DFT results

the gas-phase silylation Ru(EtCp)(dmpd) + SiH4 → Ru(SiH3)(dmpd) + EtCpH, EtCpH: 1-ethylcyclopentadiene, dmpd: 2,4-dimethylpentadienyl; PBE0-D3(BJ)//ωB97X-D3(BJ) (remark: not checked against measurements); enthalpy of reaction at 298 K: 254.1 kJ/mol